Computed values

Ru7Pt (space group Fmm2, orthorhombic), +1% uniaxial strain parallel to [010] | PBEsol | N(E) within ~0.2 eV of EF 0.869 states/eV per atom | strain-induced change in total energy 2.520 meV/atom | σ (uniaxial, tension positive) 5.933 GPa
C4H12Br4CuN2 (space group C2/c, monoclinic), under an applied pressure of 12 GPa | HSE06+D3 | wavenumber of the lowest-lying optical phonon at the Brillouin zone centre (negative if imaginary) 45.05 cm⁻¹
C2H7N3Se2 (space group P-1) | LDA (remark: doubtful) | hole effective mass mh* harmonically averaged over directions 2.609 m0
Na3Zn (space group Fm-3m, cubic) | PBEsol | elastic stiffness constant C44 9.44 GPa | Poisson's ratio (Voigt–Reuss–Hill average) 0.360